Simulation summary

Formula & Symmetry & Case & Theory & Remark & Result \\
\hline
silicon-rich amorphous SiN:H containing 13 at.% hydrogen (modeled as Si$_{52}$N$_{56}$H$_{16}$) & - & reaction Si-N + HCl → Si-Cl + H-N of one molecule with one Si-N bond, transition state (‡), representative 1.75 Å Si–N bond, Si with 1 H and 3 N, departing N with 3 Si at 108° and 133° to the bond & r2SCAN+rVV10 & the glass is a bond-switching model; the highest of 2 saddles & imag. freq. (rest of host fixed) 1087 cm^-1; Si–N distance (attacked atom to leaving atom) 1.83 Å; distance of the molecule's chlorine atom from the attacked silicon atom 3.06 Å; distance d(Cl–H) between the molecule's Cl and the H being transferred 1.59 Å; r(leaving N···transferred H) 1.37 Å \\
SiH$_{2}$(OH)-SnH$_{3}$ + HO$_{2}$⁻ reaction in aqueous solution (Si–Sn bond oxidation, SiGeSn cluster model) & - & 3 extra explicit H2O, [etchant] = 1 M, multistep oxidation pathway & PBE0-D3(BJ)/SMD//B3LYP-D4 & this method missed its lab check & Gibbs free energy change for forming the intermediate adduct from the separated reactants at 25 °C -13.4 kJ mol⁻¹; ΔG‡ of TS2 measured from the separated reactants at 25 °C (Sn–O formation with Si–Sn and O–O scission and H transfer) 2.8 kJ mol⁻¹ \\
rhombohedral LaAlO3 & R-3c & Hf on Al's site next to a vacancy of O, in its lowest form at each charge & HSE06 & rough, as the host's stress is far from linear; not checked against measurements & relaxation volume in charge state -1 with the Fermi level at the valence band maximum 13.5 Å³; relaxation volume in charge state -1 with the Fermi level at the conduction band minimum 15.0 Å³ \\
indium gallium zinc oxide (ZnInGaO$_{4}$) & R3m, no. 160 & Ca atom occupying a Zn lattice site ($\mathrm{Ca_{Zn}}$), ordered model, charge q = 0, n$_{def}$ = 1×10²⁰ cm⁻³ & PBEsol (partly with r2SCAN force constants) + T-matrix and Boltzmann transport & the same calculation in r2SCAN missed its lab check; the real, disordered material conducts heat much less well & average inverse relaxation time for phonon-defect scattering at 0.5 THz 0.037 ns⁻¹; average inverse relaxation time for phonon-defect scattering at 1 THz 0.57 ns⁻¹; average inverse relaxation time for phonon-defect scattering at 1.5 THz 4.0 ns⁻¹ \\
(0001)-oriented α-Al$_{2}$O$_{3}$ with a hydroxylated surface, 15.3 bridge-bonded OH per nm² & - & reaction O-H* + Sb(OEt)3 → O-Sb(OEt)2* + EtOH (first ligand exchange), 1.37 nm² slab cell & ωB97M-V//r2SCAN+rVV10 & not checked against measurements & adsorption energy of the reactant before it reacts (negative values mean binding) -1.30 eV; energy of reaction between isolated reactants and isolated products -0.64 eV; overall reaction energy at the best site found, separated reactants to separated products -1.03 eV; reaction energy ΔE, separated reactants → adsorbed products (before desorption) -0.54 eV; desorption energy E$_{des}$ (gaseous product) -0.10 eV \\
interfacial O in the Mo(110)/Si$_{3}$N$_{4}$(0001) coincidence interface (beta polymorph of Si$_{3}$N$_{4}$) & - & 1.05 nm² of interface per solute atom, surface cell ratio 15:2, relative rotation 19.5°, residual Si$_{3}$N$_{4}$ strain 3.6% / 1.5% & PBEsol & the same calculation in r2SCAN missed its lab check; an idealized interface, with no sites tried inside the Si3N4; a lower structure may exist; the fracture surfaces are metastable; the parted face has a broken bond, near which the guest sits; includes a transfer of charge that parted faces wouldn't have & change in Griffith work of interfacial separation per solute atom (Rice-Wang, negative if embrittling), solute on the Si$_{3}$N$_{4}$ fracture surface 1.00 eV \\
bare Mo(110) & - & band of the C-H stretch of CH3 bonded to C (the higher in wavenumber of 2 such; one mode per cell) at the reacting site before the step Et* → CH2=CH2* + H* (earlier: Et is adsorbed alone), 1.1 nm² cell & r2SCAN+rVV10 & not checked against measurements & IR band intensity per simulation cell (electric field along the surface normal) 7.0 km/mol \\
elementary step Ta(CH$_{3}$O)$_{5}$(NH$_{2}$)(ad) → Ta(CH$_{3}$O)$_{4}$(NH$_{2}$)(ad) + CH$_{3}$O(ad) on ε-TaN(10-11) terminated by N atoms & - & - & rev-vdW-DF2 & this method missed its lab check; an earlier saddle may be higher; no saddle was found on the path; the top lies below the separated reactants or products & E$_{a}$ along the proposed path (from the adsorbed reactant) -0.02 eV \\